DFT results

Nb4VSn2Si [I4/mcm] was studied in DFT-r2SCAN, where its crystal density equals 8.11 g cm⁻³, its E_compound − E_competing phases equals -8 meV atom⁻¹, its cohesion energy equals 5.60 eV atom⁻¹ and its density of states at the Fermi energy equals 0.38 per eV per atom.
Within DFT-PBE, orthorhombic Ir2YLa [Pmmn] is found to have a crystal density of 11.00 g cm⁻³, a cohesion energy of 6.46 eV atom⁻¹ and a density of states at the Fermi energy of 0.21 per eV per atom.